With DFT-PBEsol, we obtain for Heusler HfPd₂Ga (on the lattice of HfPd2Al) a mean nearest-neighbour (NN) spacing of 2.748 angstrom and a mean distance between the gallium site and the 8 closest atoms of 2.748 angstrom. With DFT-PBEsol, we obtain for Al1 As1 In2 P2 [I4̄m2] (on the lattice of In2GaP2As) a mean nearest-neighbour (NN) spacing of 2.482 angstrom and a mean distance between the aluminum site and the 4 closest atoms of 2.403 angstrom. Calculations on CaF2 [Fm-3m] (+1.5% uniaxial strain along [001], other dimensions held) with DFT-PBEsol yield a mean nearest-neighbour (NN) spacing of 2.362 angstrom, a shortest Ca–neighbor distance in the first coordination shell of 2.362 angstrom and a longest Ca bond length in the first coordination shell of 2.362 angstrom. Calculations on Hg1 O2 Pb1 [R3̄m] (on the lattice of BaHgO2) with DFT-PBEsol yield a mean nearest-neighbour (NN) spacing of 2.166 angstrom and a mean distance between the lead site and the 6 closest atoms of 2.658 angstrom. Calculations on body-centered cubic V (+1% biaxial strain in the (001) plane, other dimensions held) with DFT-PBEsol yield a mean nearest-neighbour (NN) spacing of 2.580 angstrom, a shortest V–neighbor distance in the first coordination shell of 2.580 angstrom and a longest V bond length in the first coordination shell of 2.580 angstrom. Calculations on Al1 Co2 Ta1 [P4/mmm] (on the lattice of TaRu2Al) with DFT-PBEsol yield a mean nearest-neighbour (NN) spacing of 2.643 angstrom and a mean distance between the cobalt site and the 14 closest atoms of 2.829 angstrom. Calculations on wurtzite ZnO [P6₃mc] (+2.25% uniaxial strain along [0001], other dimensions held) with DFT-PBEsol yield a mean nearest-neighbour (NN) spacing of 1.984 angstrom, a shortest Zn–neighbor distance in the first coordination shell of 1.984 angstrom and a longest Zn bond length in the first coordination shell of 1.992 angstrom. Calculations on fluorite-type SrCl₂ (+1% biaxial strain in the (110) plane, other dimensions held) with DFT-PBEsol yield a mean nearest-neighbour (NN) spacing of 3.007 angstrom, a shortest Cl–neighbor distance in the first coordination shell of 3.007 angstrom and a longest Cl bond length in the first coordination shell of 3.021 angstrom. Calculations on α-Pt₂Si (+3% biaxial strain in the (001) plane, other dimensions held) with DFT-PBEsol yield a mean nearest-neighbour (NN) spacing of 2.511 angstrom, a shortest Pt–neighbor distance in the first coordination shell of 2.511 angstrom and a longest Pt bond length in the first coordination shell of 2.974 angstrom. Calculations on As2 Cd2 Sr1 [P3̄m1] (on the lattice of BaCd2As2) with DFT-PBEsol yield a mean nearest-neighbour (NN) spacing of 2.843 angstrom and a mean distance between the strontium site and the 6 closest atoms of 3.238 angstrom.